| crystal | space group | system | functional | result | expt. |
|---|---|---|---|---|---|
| TlLuMg3S5 | R3m | - | r2SCAN+rVV10 | density ρ 4.34 g/cc; E_compound − E_competing phases 46 meV/atom; cohesive energy Ec 4.43 eV atom⁻¹ | - |
| BiGaF6 | R3 | - | a learned potential, which relaxed it where DFT didn't | volume V from ML-potential-only geometry optimization 11.25 Å³/atom; MLIP formation energy of the MLIP-relaxed structure -2.538 eV atom⁻¹; energy above hull (E_hull) from relaxation with only a machine learning interatomic potential 120 meV/atom | - |
| Cu3BeI5 | C222 | - | r2SCAN+rVV10 | density ρ 5.47 g/cc; E_compound − E_competing phases 23 meV/atom; cohesive energy Ec 2.94 eV atom⁻¹ | - |
| wolframite indium orthoniobate | - | - | r2SCANh | theoretical lowest direct bandgap 4.79 eV; density ρ 6.28 g/cc; E_compound − E_competing phases -59 meV/atom | - |
| Ca2AgZn | Fm-3m | - | r²SCAN | net magnetic moment μ 0.00 μ_B/atom | - |
| maxwellite-type NaFe(SO4)F | - | - | r²SCAN | density ρ 3.40 g/cc; E_compound − E_competing phases 24 meV/atom; cohesive energy Ec 4.50 eV atom⁻¹ | - |
| TaVMn | Amm2 | - | r²SCAN | net magnetic moment μ 0.00 μ_B/atom | - |
| ScHf2TiN5 | Cm | - | r²SCAN | density ρ 7.53 g/cc; cohesive energy Ec 6.91 eV atom⁻¹ | - |
| Cs5TlTe2S | Pm | - | optB86b-vdW | density ρ 4.85 g/cc | - |
| BiBr3 | C2/m | - | vdW-DF-cx | heat of formation -0.72 eV atom⁻¹ | BiBr3 (P21/c): formation enthalpy = -276.1 kJ/mol (298 K) |
| Rb3AsTe4 | I-43m | - | r2SCAN+rVV10 | density ρ 4.31 g/cc; E_compound − E_competing phases 71 meV/atom; cohesive energy Ec 2.68 eV atom⁻¹ | - |
| Cr2TiO5 | P-1 | - | r2SCAN+U | average volume per atom 10.2 Å³/atom | - |
| RbGdTiO4 | P4/nmm | - | PBE | max. atomic moment 6.75 μ_B; Js 0.00 T; energy gain of the FM state over the most stable alternative spin configuration -3 meV per magnetic atom | - |
| LaNiSn | Pnma | - | r²SCAN | bulk modulus 70 GPa | - |
| LiSr5Si2Bi | Imm2 | - | r²SCAN | theoretical band gap Eg 0.72 eV | - |
| U3O6F | P2_1/m | - | r²SCAN | heat of formation -3.65 eV atom⁻¹ | - |
| Sr4C2Cl5 | Immm | - | r2SCAN+rVV10 | average volume per atom 25.8 Å³/atom | - |
| alpha-iron(II) sulphate | - | - | r²SCAN | density ρ 3.65 g/cc; cohesive energy Ec 4.63 eV atom⁻¹ | density = 3.65 g/cm³ (α, CrVO4 type, powder, X-ray density) |
| Rb2CaH4 | I4/mmm | compare: mixture | PBEsol against the same mixture | energy above the competing phase assemblage at the GGA-PBEsol level 22 meV/atom | - |
| TiCrRuGe | F-43m | - | PBE | max. atomic moment 1.89 μ_B; Js 0.41 T; magnitude of the spin polarization at the Fermi level 96 %; energy gain of the FM state over the most stable alternative spin configuration 44 meV per magnetic atom | - |
| tetragonal LaC2 | I4/mmm | - | r²SCAN | heat of formation -0.32 eV atom⁻¹ | formation enthalpy = -17 kcal/mol (298 K) |
| SrIr2Ge2 | I4/mmm | - | r²SCAN | heat of formation -0.72 eV atom⁻¹ | - |
| Fe3Al2Si3 | P-1 | - | PBE | heat of formation -0.48 eV atom⁻¹ | - |
| LiNiVO4 (lithium nickel vanadate) | P4_122 | - | r2SCAN+U | average volume per atom 9.8 Å³/atom | - |